Task: estimate the DFT (LDA) result for the (110) facet of PtAgCu$_{2}$ (Pmm2, #25) (6.6 Å film) (remark: doubtful: it includes the strain energy of another functional's geometry).
Answer: surface energy 1.82 J/m2